Computed values

With DFT (r2SCAN), we obtain for 2H-LiTaS2 (space group P63/mmc) a cell volume per atom of 15.7 Å3/atom.
Calculations on monoclinic AlTiTaO6 (space group #3) with DFT (r2SCAN) yield an E_form of -3.21 eV atom⁻¹.